Relaxed structures from a DFT study of interstitial H near the interface of ZrO2/SiO2 on Si(001)

They can include metastable forms and reference structures, such as a clean host or a free molecule. Learned potentials proposed many of the starting structures, and made any amorphous part.

A periodic cell (H5O130Si122Zr33, charge +1), relaxed in r2SCAN:
290
Lattice="10.8885 0 0 0 10.8885 0 1.0815 -0.3679 38.1182" pbc="T T T"
O 2.882 2.733 0.129
O 8.354 8.131 0.234
Si 4.06 3.859 0.305
Si 9.494 9.291 0.319
Si 1.621 1.74 0.448
Si 2.029 7.06 0.412
Si 4.13 9.39 0.448
Si 7.535 1.81 0.613
Si 9.2 3.599 0.644
Si 7.242 6.999 0.597
Si 2.854 0.059 1.642
Si 0.275 8.163 1.585
Si 5.698 2.795 1.685
Si 3.059 5.471 1.744
Si 8.511 0.038 1.762
Si 5.655 8.222 1.799
Si 0.131 2.783 1.877
Si 8.347 5.398 1.865
Si 4.295 1.39 3.008
Si 9.823 6.812 3.049
Si 1.56 9.547 3.038
Si 1.59 4.171 3.101
Si 7.061 9.595 3.097
Si 9.816 1.316 3.23
Si 6.948 4.114 3.202
Si 4.366 6.813 3.165
Si 5.653 0.047 4.426
Si 2.953 2.75 4.41
Si 2.938 8.2 4.424
Si 8.43 8.182 4.412
Si 0.283 -0.035 4.53
Si 8.375 2.719 4.48
Si 0.25 5.502 4.483
Si 5.667 5.479 4.574
Si 1.632 1.386 5.826
Si 7.006 1.379 5.824
Si 4.273 4.093 5.84
Si 9.759 4.106 5.812
Si 7.082 6.849 5.843
Si 1.597 6.86 5.826
Si 9.761 9.515 5.834
Si 4.31 9.555 5.801
Si 2.974 0.03 7.197
Si 8.385 0.01 7.154
Si 0.237 2.741 7.17
Si 5.659 2.744 7.178
Si 2.935 5.483 7.176
Si 8.416 5.463 7.201
Si 0.229 8.173 7.202
Si 5.685 8.204 7.176
Si 9.739 1.374 8.516
Si 1.583 4.128 8.53
Si 7.021 4.097 8.537
Si 4.318 6.821 8.533
Si 1.592 9.542 8.539
Si 7.05 9.559 8.543
Si 4.337 1.391 8.562
Si 9.766 6.822 8.575
Si 5.715 0.036 9.907
Si 11.077 -0.009 9.87
Si 8.367 2.719 9.89
Si 2.975 2.795 9.874
Si 5.67 5.458 9.903
Si 11.118 5.455 9.923
Si 2.97 8.191 9.896
Si 8.388 8.19 9.917
Si 1.582 1.393 11.113
Si 9.702 4.097 11.234
Si 4.373 9.547 11.236
Si 7.046 1.37 11.326
Si 4.337 4.115 11.312
Si 1.603 6.832 11.258
Si 7.01 6.829 11.263
Si 9.724 9.549 11.308
Si 2.987 0.098 12.441
Si 11.077 2.667 12.471
Si 2.981 5.522 12.644
Si 8.36 5.475 12.615
Si 11.126 8.184 12.62
Si 8.345 -0.027 12.738
Si 5.695 2.738 12.699
Si 5.697 8.193 12.671
Si 1.543 4.051 13.752
Si 1.687 9.619 13.783
Si 4.297 1.32 13.976
Si 9.801 1.338 13.968
Si 9.749 6.828 13.979
Si 7.032 4.134 14.066
Si 4.269 6.926 14.084
Si 7.013 9.495 14.197
Si 2.635 2.522 15.103
Si 10.955 5.195 15.117
Si 0.573 0.194 15.199
Si 8.746 2.986 15.227
Si 5.865 5.774 15.349
Si 3.291 8.775 15.257
Si 5.104 10.407 15.288
Si 8.246 7.859 15.498
O 1.583 1.397 15.662
O 9.864 4.096 15.734
O 7.069 6.775 15.817
H 0.86 5.821 16.198
O 3.066 3.346 16.442
O 8.179 2.215 16.557
O 11.202 10.246 16.594
H 5.378 -0.051 16.691
O 2.489 8.634 16.719
O 5.122 5.408 16.757
O 8.909 8.124 16.991
Si 1.286 9.354 17.557
Si 2.589 3.398 17.983
O 6.472 3.557 17.972
O 10.022 5.932 18.019
Si 7.865 2.736 18.05
O 1.065 3.992 18.108
Si 5.305 4.659 18.163
Si 9.783 7.523 18.224
O 11.224 8.255 18.272
O 2.667 1.913 18.598
O 9.223 3.494 18.559
O 3.819 4.223 18.68
Si 10.502 4.517 18.663
O 1.976 10.258 18.712
O 7.485 1.511 19.01
O 5.92 5.597 19.34
Si 2.061 0.76 19.528
O 8.999 7.752 19.663
O 11.448 1.261 19.924
O 6.649 10.105 20.019
O 10.735 4.775 20.243
Si 7.538 0.563 20.295
O 9.122 0.243 20.52
Si 6.357 5.201 20.847
O 2.938 0.573 20.877
Si 10.398 1.024 21.101
O 7.812 4.57 21.132
Si 9.185 8.01 21.254
Zr 5.955 8.813 21.323
O 5.281 4.144 21.487
O 6.327 6.662 21.573
O 10.358 8.975 21.622
O 7.063 1.233 21.683
O 3.249 5.746 21.742
Zr 9.72 4.474 21.839
O 10.03 2.41 21.932
O 4.111 8.23 21.99
O 9.327 6.613 22.127
O 7.831 8.588 22.063
O 2.834 3.138 22.196
Si 3.888 4.346 22.245
O 1.516 7.65 22.247
O 11.083 0.293 22.387
Si 2.991 7.161 22.461
O 5.334 10.304 22.615
Zr 3.139 1.018 22.785
O 11.289 4.813 23.205
Zr 0.667 9.22 23.185
Zr 7.565 6.632 23.373
O 2.562 9.953 23.362
Zr 6.572 0.859 23.573
O 4.876 1.955 23.651
O 1.614 1.806 23.837
O 3.854 4.558 23.911
O 6.451 5.006 23.918
Zr 10.427 1.54 24.019
O 8.846 4.875 24
O 8.405 2.002 24.068
O 3.317 7.17 24.133
O 5.867 7.608 24.132
Zr 1.842 3.825 24.221
Zr 4.423 9.189 24.194
Zr 10.415 6.026 24.801
O 11.447 7.837 24.779
O 10.618 10.602 24.819
O 8.705 7.459 24.856
O 6.242 10.138 24.934
Zr 7.513 3.622 25.107
Zr 5.007 5.927 25.077
O 3.724 0.304 25.179
O 10.972 3.085 25.336
O 6.574 1.673 25.619
O 1.364 5.465 25.56
Zr 4.523 2.21 25.793
O 2.698 3.029 26.003
O 5.588 4.012 26.053
Zr 2.129 7.3 26.123
O 3.713 8.742 26.122
O 6.68 6.281 26.442
O 3.755 6.008 26.649
O 8.58 9.762 26.615
O 9.757 5.992 26.692
Zr 6.784 -0.225 26.82
Zr 8.278 7.592 26.857
Zr 10.511 10.388 26.883
O 1.461 0.777 26.993
O 7.985 3.75 27.032
O 1.29 9.119 27.001
Zr 3.036 10.457 27.008
O 9.912 1.447 27.119
Zr 0.932 2.728 27.23
O 4.698 0.904 27.466
O 6.435 8.847 27.676
Zr 6.475 4.924 28.002
O 9.98 7.96 28.102
O 1.857 6.841 28.189
O 7.249 1.125 28.302
O 10.371 3.923 28.349
Zr 8.867 2.483 28.466
O 2.218 3.766 28.465
O 4.882 3.681 28.596
Zr 3.349 5.463 28.651
O 8.016 6.178 28.68
Zr 9.958 5.89 28.848
O 5.2 6.407 29.013
O 2.825 9.646 29.005
O 10.61 10.33 29.01
Zr 0.842 8.512 29.117
Zr 5.569 1.864 29.329
O 0.84 1.874 29.521
Zr 5.751 8.363 29.531
O 7.276 3.45 29.559
O 5.384 10.524 29.835
O 3.684 1.514 30.045
O 11.03 6.964 30.27
O 9.203 1.84 30.43
Zr 2.294 2.964 30.367
O 7.41 8.285 30.49
O 2.879 5.098 30.556
Zr 10.883 0.458 30.744
Zr 3.56 10.363 30.691
O 9.445 4.66 31.009
O 0.975 9.385 31.036
O 4.436 8.515 31.12
O 5.829 2.493 31.43
Zr 7.988 3.11 31.489
O 1.897 0.908 31.786
O 0.997 3.717 31.841
Si 7.732 8.44 32.061
Si 10.524 4.523 32.2
O 3.472 3.368 32.279
Zr 11.168 7.919 32.341
O 2.385 7.204 32.429
O 9.178 7.868 32.351
O 9.866 0.051 32.457
O 7.441 9.952 32.525
Si 4.781 2.538 32.676
O 6.985 4.732 32.678
Zr 2.46 5.169 32.669
O 7.817 1.68 32.825
O 11.186 5.846 32.832
O 6.566 7.568 32.856
O 3.066 9.839 32.9
O 4.211 1.064 33.047
Si 8.412 0.218 33.145
Si 2.664 0.491 33.178
Zr 3.986 8.007 33.187
O 9.767 3.58 33.312
H 6.58 4.058 33.318
O 4.736 5.997 33.273
Si 6.345 6.069 33.455
O 5.444 3.23 34.024
O 11.18 8.729 34.153
O 1.864 0.821 34.502
O 2.402 5.226 34.628
O 8.281 0.063 34.764
O 7.129 5.996 34.853
Si 9.964 3.456 34.972
O 3.336 7.653 35.034
O 11.495 2.915 35.316
O 3.482 2.529 35.496
O 8.758 2.522 35.472
O 9.585 4.94 35.485
O 9.241 7.515 35.487
Si 5.107 2.75 35.597
Si 10.744 8.168 35.604
O 6.196 1.529 35.724
Si 1.938 1.969 35.66
Si 2.398 6.465 35.676
Si 7.818 1.229 35.792
Si 8.487 6.114 35.771
O 11.776 6.973 35.952
O 5.458 3.791 36.795
O 10.831 9.253 36.83
O 1.881 1.266 37.112
O 2.86 5.899 37.119
O 8.174 0.778 37.283
O 7.892 5.997 37.263
H 10.737 3.669 37.426
H 5.864 9.59 37.353
O 4.138 7.881 38.071

A periodic cell (H5O130Si122Zr33, net moment 1 μB), relaxed in r2SCAN:
290
Lattice="10.8885 0 0 0 10.8885 0 1.0815 -0.3679 38.1182" pbc="T T T"
O 2.825 2.761 0.16
O 8.294 8.157 0.211
Si 4.013 3.87 0.306
Si 9.411 9.335 0.258
Si 1.591 1.737 0.436
Si 7.446 2.143 0.356
Si 1.978 7.082 0.394
Si 4.102 9.401 0.435
Si 7.198 6.992 0.507
Si 9.317 3.652 0.649
Si 2.83 0.066 1.634
Si 0.209 8.201 1.564
Si 8.419 0.13 1.67
Si 5.613 2.795 1.706
Si 3.015 5.498 1.741
Si 8.323 5.413 1.806
Si 5.634 8.216 1.762
Si 0.155 2.774 1.912
Si 4.256 1.381 3.027
Si 9.773 6.831 3.019
Si 1.518 9.559 3.017
Si 7.038 9.627 3.033
Si 1.585 4.184 3.115
Si 4.334 6.836 3.145
Si 9.749 1.325 3.186
Si 6.924 4.126 3.151
Si 5.628 0.037 4.415
Si 2.932 2.762 4.426
Si 2.901 8.216 4.409
Si 8.395 8.208 4.384
Si 0.229 -0.024 4.498
Si 8.335 2.736 4.453
Si 0.208 5.517 4.46
Si 5.641 5.493 4.542
Si 1.583 1.395 5.808
Si 6.976 1.387 5.802
Si 4.262 4.107 5.832
Si 9.722 4.118 5.792
Si 1.561 6.868 5.806
Si 7.047 6.867 5.817
Si 9.727 9.525 5.817
Si 4.276 9.561 5.791
Si 8.355 0.022 7.139
Si 2.936 0.04 7.18
Si 5.638 2.752 7.17
Si 11.087 2.754 7.157
Si 2.906 5.494 7.159
Si 8.383 5.479 7.181
Si 5.651 8.209 7.165
Si 11.087 8.183 7.188
Si 4.303 1.401 8.546
Si 9.708 1.384 8.505
Si 1.554 4.137 8.515
Si 6.997 4.107 8.526
Si 4.287 6.829 8.523
Si 1.562 9.55 8.527
Si 7.019 9.568 8.528
Si 9.735 6.831 8.561
Si 5.684 0.045 9.894
Si 11.048 0.001 9.859
Si 8.341 2.73 9.884
Si 2.946 2.805 9.864
Si 5.641 5.465 9.892
Si 11.09 5.464 9.911
Si 2.942 8.2 9.887
Si 8.359 8.198 9.905
Si 1.555 1.401 11.104
Si 9.679 4.104 11.229
Si 1.576 6.84 11.248
Si 4.348 9.555 11.228
Si 7.017 1.379 11.316
Si 4.309 4.122 11.303
Si 6.983 6.835 11.254
Si 9.697 9.557 11.297
Si 2.96 0.105 12.432
Si 11.055 2.675 12.469
Si 2.956 5.531 12.637
Si 8.332 5.479 12.611
Si 11.1 8.192 12.611
Si 8.319 -0.019 12.729
Si 5.669 2.746 12.692
Si 5.674 8.199 12.664
Si 1.524 4.058 13.749
Si 1.662 9.625 13.776
Si 4.272 1.326 13.966
Si 9.777 1.342 13.963
Si 9.726 6.833 13.969
Si 7.007 4.136 14.067
Si 4.248 6.931 14.079
Si 6.994 9.5 14.191
Si 2.617 2.53 15.104
Si 10.932 5.2 15.111
Si 0.551 0.198 15.198
Si 8.722 2.984 15.23
Si 3.269 8.783 15.25
Si 5.084 10.414 15.278
Si 5.841 5.779 15.351
Si 8.232 7.863 15.497
O 1.558 1.405 15.649
O 9.839 4.101 15.717
O 7.049 6.783 15.802
H 0.836 5.83 16.191
O 3.056 3.341 16.443
O 8.172 2.208 16.56
O 11.189 10.254 16.593
H 5.356 -0.041 16.679
O 2.473 8.646 16.71
O 5.104 5.423 16.76
O 8.901 8.118 16.984
Si 1.275 9.366 17.562
O 6.473 3.574 17.938
Si 2.584 3.396 17.991
O 10.021 5.932 18.015
Si 7.858 2.741 18.057
O 1.062 3.997 18.1
Si 5.304 4.668 18.167
Si 9.774 7.522 18.228
O 11.214 8.259 18.261
O 9.224 3.495 18.542
O 2.66 1.912 18.603
O 3.819 4.221 18.675
Si 10.5 4.52 18.674
O 1.972 10.267 18.709
O 7.457 1.532 19.024
O 5.927 5.6 19.337
Si 2.065 0.761 19.551
O 8.991 7.757 19.656
O 11.453 1.257 19.939
O 6.642 10.112 20.023
O 10.74 4.775 20.244
Si 7.532 0.57 20.306
O 9.121 0.254 20.491
Si 6.382 5.212 20.847
O 2.948 0.569 20.887
Si 10.389 1.024 21.11
O 7.834 4.566 21.102
Si 9.198 8.016 21.252
Zr 5.97 8.828 21.355
O 5.305 4.158 21.485
O 6.365 6.676 21.563
O 10.394 8.963 21.586
O 7.077 1.228 21.701
O 3.269 5.75 21.732
O 10.029 2.415 21.927
Zr 9.731 4.473 21.86
O 4.124 8.232 21.954
O 9.332 6.614 22.114
O 7.861 8.612 22.07
O 2.875 3.135 22.198
Si 3.914 4.357 22.25
O 1.535 7.65 22.239
O 11.041 0.279 22.398
Si 3.012 7.167 22.454
O 5.329 10.323 22.633
Zr 3.18 1.017 22.81
O 11.312 4.81 23.197
Zr 0.679 9.214 23.184
Zr 7.59 6.645 23.39
O 2.569 9.951 23.356
Zr 6.592 0.861 23.607
O 4.905 1.968 23.677
O 1.625 1.796 23.808
O 3.872 4.581 23.907
O 6.477 5.017 23.913
Zr 10.44 1.53 24.039
O 8.869 4.873 23.991
O 8.422 1.998 24.076
O 3.342 7.188 24.122
O 5.887 7.626 24.116
Zr 1.867 3.818 24.218
Zr 4.43 9.2 24.215
Zr 10.435 6.015 24.816
O 11.468 7.827 24.768
O 10.645 10.597 24.831
O 8.734 7.458 24.859
O 6.256 10.141 24.95
Zr 7.532 3.622 25.128
Zr 5.036 5.934 25.08
O 3.737 0.301 25.168
O 10.998 3.084 25.328
O 6.601 1.671 25.638
O 1.391 5.46 25.553
Zr 4.551 2.202 25.833
O 2.723 3.019 25.983
O 5.604 4.011 26.04
Zr 2.143 7.298 26.125
O 3.733 8.738 26.131
O 6.712 6.264 26.431
O 3.766 6.008 26.63
O 8.603 9.761 26.616
O 9.79 5.989 26.697
Zr 6.805 -0.236 26.852
Zr 8.305 7.584 26.876
Zr 10.523 10.401 26.907
O 1.486 0.777 26.99
O 8.012 3.738 27.036
O 1.3 9.116 26.998
Zr 3.048 10.451 27.022
O 9.938 1.455 27.136
Zr 0.948 2.728 27.237
O 4.733 0.864 27.465
O 6.484 8.82 27.682
Zr 6.511 4.896 28.014
O 9.991 7.954 28.122
O 1.876 6.837 28.183
O 7.29 1.111 28.317
O 10.41 3.92 28.322
O 2.265 3.74 28.448
Zr 8.912 2.473 28.546
O 4.918 3.636 28.574
Zr 3.365 5.451 28.635
O 8.039 6.174 28.67
Zr 9.977 5.87 28.881
O 5.217 6.373 28.985
O 2.835 9.641 28.998
O 10.629 10.334 29.023
Zr 0.859 8.516 29.124
Zr 5.62 1.848 29.363
O 0.882 1.871 29.522
Zr 5.776 8.317 29.535
O 7.311 3.448 29.559
O 5.419 10.488 29.832
O 3.722 1.487 30.032
O 11.058 6.969 30.273
Zr 2.343 2.949 30.368
O 9.251 1.849 30.457
O 2.879 5.098 30.529
O 7.392 8.164 30.535
Zr 3.594 10.341 30.687
Zr 10.894 0.479 30.766
O 9.564 4.649 30.909
O 0.996 9.378 31.041
O 4.44 8.468 31.083
O 5.85 2.488 31.423
Zr 7.931 3.235 31.578
O 1.953 0.886 31.795
O 1.061 3.682 31.86
Si 10.586 4.511 32.142
Si 7.707 8.393 32.103
O 3.527 3.379 32.248
O 7.078 4.938 32.252
Zr 11.178 7.9 32.324
O 2.427 7.214 32.447
O 9.177 7.863 32.384
O 7.436 9.946 32.441
O 9.87 0.042 32.461
Si 4.845 2.588 32.704
Zr 2.534 5.179 32.659
O 7.819 1.689 32.813
O 11.233 5.833 32.797
O 3.189 9.84 32.892
O 6.522 7.581 32.951
Si 8.389 0.212 33.093
O 4.267 1.11 33.082
Si 2.748 0.484 33.179
O 4.741 5.932 33.168
Zr 4.086 7.968 33.173
O 9.774 3.61 33.258
Si 6.388 5.931 33.289
O 5.459 3.292 34.045
O 11.197 8.725 34.132
O 1.93 0.779 34.507
O 2.423 5.207 34.626
O 8.21 -0.006 34.707
O 7.193 5.812 34.702
Si 9.999 3.414 34.91
O 3.41 7.617 35.028
O 11.533 2.892 35.267
O 8.852 2.405 35.376
O 9.261 7.436 35.424
O 3.507 2.519 35.531
O 9.612 4.862 35.513
Si 1.969 1.95 35.639
Si 5.136 2.78 35.577
Si 2.429 6.459 35.649
Si 10.741 8.136 35.557
Si 7.837 1.183 35.739
O 6.23 1.562 35.739
Si 8.483 6.035 35.673
O 11.813 6.989 35.938
O 5.439 3.798 36.822
O 10.781 9.239 36.78
O 1.86 1.263 37.107
O 2.853 5.9 37.117
O 8.233 0.701 37.232
O 7.851 6.017 37.17
H 5.825 9.604 37.339
H 10.882 3.756 37.452
H 8.061 3.061 37.748
O 4.086 7.909 38.08

A periodic cell (H5O130Si122Zr33, net moment 1 μB), relaxed in r2SCAN:
290
Lattice="10.8885 0 0 0 10.8885 0 1.0815 -0.3679 38.1182" pbc="T T T"
O 2.899 2.748 0.082
O 8.333 8.096 0.186
Si 4.06 3.888 0.285
Si 9.463 9.273 0.298
Si 1.638 1.754 0.431
Si 2.008 7.059 0.408
Si 4.118 9.383 0.437
Si 7.528 1.811 0.6
Si 9.203 3.586 0.638
Si 7.226 6.98 0.606
Si 2.853 0.065 1.625
Si 0.257 8.167 1.57
Si 8.498 0.03 1.741
Si 5.694 2.808 1.663
Si 3.046 5.476 1.739
Si 5.642 8.216 1.791
Si 0.141 2.776 1.867
Si 8.344 5.383 1.857
Si 4.292 1.398 2.99
Si 9.813 6.812 3.038
Si 1.55 9.552 3.02
Si 1.585 4.168 3.098
Si 7.055 9.589 3.086
Si 9.813 1.305 3.209
Si 6.938 4.111 3.196
Si 4.355 6.811 3.162
Si 5.647 0.049 4.405
Si 2.949 2.748 4.396
Si 2.925 8.204 4.403
Si 8.424 8.178 4.399
Si 0.278 -0.038 4.515
Si 8.37 2.711 4.451
Si 0.242 5.502 4.468
Si 5.66 5.48 4.564
Si 1.627 1.384 5.812
Si 7.005 1.376 5.805
Si 4.268 4.089 5.828
Si 9.749 4.099 5.792
Si 7.075 6.848 5.832
Si 1.59 6.861 5.81
Si 9.757 9.511 5.821
Si 4.3 9.556 5.781
Si 8.38 0.007 7.134
Si 0.23 2.739 7.149
Si 2.968 0.028 7.179
Si 5.657 2.739 7.158
Si 2.928 5.482 7.156
Si 8.411 5.458 7.181
Si 0.223 8.17 7.186
Si 5.676 8.204 7.155
Si 4.332 1.389 8.544
Si 9.733 1.372 8.497
Si 1.576 4.126 8.512
Si 7.017 4.092 8.52
Si 4.311 6.82 8.514
Si 1.587 9.539 8.523
Si 7.044 9.557 8.525
Si 9.76 6.817 8.559
Si 5.709 0.033 9.89
Si 11.071 -0.011 9.851
Si 8.363 2.716 9.874
Si 2.969 2.793 9.855
Si 5.664 5.456 9.883
Si 11.112 5.451 9.907
Si 2.966 8.188 9.879
Si 8.381 8.185 9.898
Si 1.576 1.39 11.097
Si 9.698 4.092 11.222
Si 1.599 6.827 11.242
Si 7.004 6.824 11.248
Si 4.369 9.543 11.222
Si 7.041 1.367 11.311
Si 4.331 4.112 11.295
Si 9.719 9.545 11.29
Si 2.98 0.093 12.426
Si 11.074 2.662 12.46
Si 2.977 5.519 12.63
Si 8.352 5.468 12.603
Si 11.121 8.18 12.604
Si 8.341 -0.032 12.722
Si 5.69 2.735 12.683
Si 5.693 8.187 12.658
Si 1.541 4.046 13.742
Si 1.68 9.614 13.771
Si 4.291 1.318 13.959
Si 9.796 1.332 13.958
Si 9.745 6.822 13.963
Si 7.024 4.127 14.059
Si 4.265 6.922 14.076
Si 7.012 9.488 14.184
Si 2.634 2.52 15.098
Si 10.95 5.188 15.105
Si 0.568 0.187 15.192
Si 8.738 2.975 15.223
Si 3.287 8.775 15.248
Si 5.859 5.769 15.346
Si 5.102 10.404 15.27
Si 8.249 7.852 15.492
O 1.578 1.392 15.644
O 9.856 4.089 15.715
O 7.068 6.77 15.801
H 0.853 5.816 16.186
O 3.064 3.33 16.441
O 8.181 2.202 16.554
O 11.206 10.247 16.592
H 5.376 -0.051 16.671
O 2.493 8.645 16.713
O 5.121 5.413 16.758
O 8.916 8.108 16.982
Si 1.29 9.36 17.562
O 6.476 3.557 17.943
Si 2.591 3.384 17.988
O 10.035 5.923 18.016
Si 7.865 2.729 18.051
O 1.068 3.983 18.105
Si 5.311 4.655 18.163
Si 9.788 7.514 18.225
O 11.228 8.252 18.261
O 9.227 3.488 18.542
O 2.671 1.902 18.606
O 3.823 4.215 18.672
Si 10.505 4.508 18.672
O 1.979 10.259 18.718
O 7.469 1.516 19.016
O 5.928 5.582 19.343
Si 2.074 0.755 19.557
O 9.003 7.743 19.656
O 0.573 1.256 19.943
O 6.65 10.097 20.014
O 10.735 4.762 20.247
Si 7.54 0.553 20.297
O 9.132 0.239 20.483
O 2.951 0.569 20.899
Si 6.37 5.195 20.854
Si 10.392 1.016 21.105
O 7.824 4.555 21.12
Si 9.193 8.001 21.253
Zr 5.961 8.813 21.34
O 5.294 4.142 21.496
O 6.344 6.656 21.575
O 10.382 8.954 21.6
O 7.09 1.21 21.696
O 3.262 5.736 21.762
O 10.024 2.405 21.927
Zr 9.725 4.467 21.86
O 4.115 8.221 21.975
O 9.326 6.603 22.122
O 7.848 8.59 22.062
O 2.857 3.132 22.215
Si 3.908 4.342 22.271
O 1.524 7.639 22.253
O 11.042 0.274 22.399
Si 3.002 7.157 22.472
O 5.358 10.288 22.626
Zr 3.168 1.018 22.827
O 11.295 4.81 23.208
Zr 0.671 9.211 23.187
Zr 7.571 6.631 23.39
O 2.56 9.944 23.358
Zr 6.597 0.846 23.598
O 4.923 1.959 23.646
O 1.603 1.799 23.827
O 3.871 4.553 23.933
O 6.458 5.007 23.939
Zr 10.426 1.533 24.029
O 8.851 4.87 24.005
O 8.411 2.001 24.079
O 3.325 7.175 24.141
O 5.874 7.609 24.131
Zr 1.851 3.817 24.23
Zr 4.422 9.195 24.213
Zr 10.418 6.017 24.818
O 11.449 7.833 24.78
O 10.629 10.603 24.837
O 8.712 7.459 24.861
O 6.234 10.135 24.967
O 3.721 0.312 25.149
Zr 7.511 3.613 25.138
Zr 5.019 5.934 25.099
O 10.968 3.09 25.333
O 6.585 1.673 25.638
O 1.369 5.468 25.566
Zr 4.514 2.205 25.789
O 2.684 3.037 26.012
O 5.592 4.026 26.087
Zr 2.123 7.31 26.136
O 3.718 8.743 26.138
O 6.68 6.294 26.456
O 8.581 9.776 26.621
O 3.744 6.018 26.657
O 9.766 6.004 26.707
Zr 6.763 -0.219 26.857
Zr 8.282 7.606 26.871
Zr 10.501 10.411 26.902
O 1.459 0.79 27.012
O 1.28 9.129 27.012
Zr 3.041 10.477 27.008
O 7.993 3.752 27.054
O 9.915 1.466 27.15
Zr 0.923 2.74 27.229
O 4.74 0.871 27.476
O 6.489 8.831 27.726
Zr 6.483 4.914 28.015
O 9.971 7.973 28.127
O 1.837 6.841 28.199
O 7.277 1.126 28.331
O 10.386 3.935 28.34
Zr 8.887 2.49 28.541
O 2.228 3.757 28.47
O 4.875 3.694 28.634
Zr 3.343 5.462 28.647
O 8.016 6.19 28.685
Zr 9.954 5.889 28.867
O 5.186 6.403 29.016
O 2.82 9.639 29.011
O 10.603 10.345 29.038
Zr 0.838 8.53 29.124
Zr 5.586 1.869 29.326
O 0.843 1.881 29.547
O 7.279 3.457 29.573
Zr 5.766 8.325 29.558
O 5.402 10.49 29.86
O 3.698 1.494 30.037
O 11.016 6.99 30.294
Zr 2.315 2.953 30.365
O 9.211 1.859 30.48
O 2.839 5.118 30.555
O 7.339 8.13 30.631
Zr 3.576 10.35 30.683
Zr 10.863 0.483 30.768
O 9.512 4.64 30.936
O 4.433 8.477 31.138
O 0.969 9.388 31.056
O 5.821 2.53 31.433
Zr 7.909 3.2 31.567
O 1.928 0.898 31.8
O 1.02 3.679 31.865
Si 10.542 4.5 32.154
Si 7.692 8.38 32.179
O 3.482 3.384 32.269
Zr 11.149 7.904 32.314
O 7.151 4.935 32.409
O 9.157 7.847 32.447
O 9.834 0.038 32.475
O 2.369 7.223 32.467
Zr 2.463 5.172 32.649
O 7.406 9.921 32.552
Si 4.811 2.603 32.704
O 7.776 1.678 32.833
O 11.187 5.824 32.809
O 3.149 9.858 32.92
Si 8.37 0.216 33.134
O 4.243 1.126 33.101
O 6.554 7.549 33.092
Si 2.718 0.509 33.182
O 4.694 5.932 33.16
Zr 4 8.003 33.186
O 9.755 3.577 33.28
Si 6.302 5.927 33.272
O 5.427 3.316 34.051
O 11.175 8.738 34.142
O 1.895 0.798 34.508
O 2.392 5.2 34.629
O 8.238 0.062 34.764
Si 9.965 3.409 34.923
O 7.009 5.766 34.922
O 3.369 7.604 35.047
O 11.48 2.876 35.296
O 9.214 7.478 35.436
O 8.742 2.524 35.459
O 3.461 2.554 35.522
O 9.614 4.905 35.468
Si 5.083 2.779 35.571
H 6.43 5.326 35.588
Si 10.739 8.164 35.569
O 6.17 1.562 35.745
Si 1.937 1.951 35.653
Si 2.387 6.441 35.663
Si 7.788 1.236 35.779
Si 8.564 6.067 35.798
O 11.76 6.965 35.934
O 5.457 3.867 36.755
O 10.785 9.234 36.807
O 1.877 1.259 37.112
O 2.827 5.888 37.124
O 7.873 5.966 37.241
O 8.154 0.787 37.272
H 5.857 9.571 37.34
H 10.742 3.668 37.423
O 4.13 7.868 38.06
